Compound, Case, Functional, Remark, HOMO level of the slab's upper half relative to vacuum [eV], LUMO level of the upper half of the slab relative to vacuum [eV]
"initially bare monoclinic WO3(001), after adsorbing 5.5 HBr per nm²", 1.08 nm² cell, r2SCAN+rVV10, -, -7.10, -6.06
"4H-SiC(0001) with a full H monolayer on the surface Si atoms, after 12.2 nm⁻² of the H have been replaced by Br", surface unit cell of 0.98 nm², r2SCAN+rVV10, "a rebuilt layer, which a real surface needn't reach; on the hexagonally stacked one of this polytype's two terraces; this method missed its lab check on level shifts", -4.15, -3.98
18.8 O per nm² adsorbed on Ge(100)-(2×1) with both atoms of every dimer singly capped by Cl, surface unit cell of 1.28 nm², r2SCAN+rVV10, "a rebuilt layer, which a real surface needn't reach; this method missed its lab check on level shifts", -6.18, -4.64
amorphous Al2O3 with 2.7 HBr nm⁻² adsorbed on the clean surface, surface unit cell of 1.11 nm², r2SCAN+rVV10, "a rebuilt layer, which a real surface needn't reach; one patch of a glass that a learned potential made", -7.50, -2.99
"initially bare α-MoO3(010), after adsorbing 5.4 HCl per nm²", 1.29 nm² cell, r2SCAN+rVV10, "a rebuilt layer, which a real surface needn't reach; the slab may be too thin", -8.46, -6.47
"HCl/GeO2(110) (rutile, 0.9 molecules nm⁻² adsorbed on the clean surface)", surface unit cell of 1.07 nm², r2SCAN+rVV10, sensitive to the slab's thickness, -8.20, -5.81
"(10-10) surface of β-Si3N4 bearing 4.5 NH2 and 4.5 NH per nm², after 0.8 NH2 per nm² were replaced by F", surface unit cell of 1.32 nm², r2SCAN+rVV10, -, -4.99, -0.73
"α-quartz SiO2(10-10) with 7.6 vicinal silanols per nm², after adsorbing 0.8 HCl per nm²", surface unit cell of 1.31 nm², HSE06//r2SCAN+rVV10, -, -9.16, -1.53
"GaN(10-10) terminated by one NH2 per top Ga and one H per top N, loaded with 4.1 HCl/nm²", surface unit cell of 0.99 nm², r2SCAN+rVV10, -, -7.40, -4.89
"initially bare diamond(100), with symmetric dimers (2×1), after adsorbing 4.0 Cl per nm²", 1.01 nm² cell, r2SCAN+rVV10, r2SCAN+rVV10's magnetism here may be an artefact; this method missed its lab check on level shifts, -6.04, -4.18
"fluorinated monoclinic ZrO2(001), with 7.5 bridging F per nm², after replacing 3.7 O per nm² by 2 F each", 1.07 nm² cell, r2SCAN+rVV10, -, -9.68, -5.10
initially bare (110)-oriented GaAs after a surface uptake of 2.2 × 10¹⁴ HBr/cm², surface unit cell of 1.35 nm², r2SCAN+rVV10, this method missed its lab check on level shifts, -5.80, -4.40